First-principles data

TaTi3C2N2 (P3m1) was studied in DFT-HSE06, where its DOS within ~0.2 eV of E_F equals 0.225 states/eV per atom. Within vdW-DF2, La4Mg3Ga (R-3m) (at 1 GPa) is found to have a DOS within ~0.2 eV of E_F of 1.075 states/eV per atom. Within LAK, SrTaIr2Al (I-4m2) (on the lattice of SrHfIr2Al) is found to have a DOS within ~0.2 eV of E_F of 0.581 states/eV per atom. HfPdAgAl (F-43m) (at 5 GPa) was studied in DFT-HSE06, where its DOS within ~0.2 eV of E_F equals 0.281 states/eV per atom and its mean magnitude of the group velocity on the Fermi surface equals 6.550 10⁵ m/s.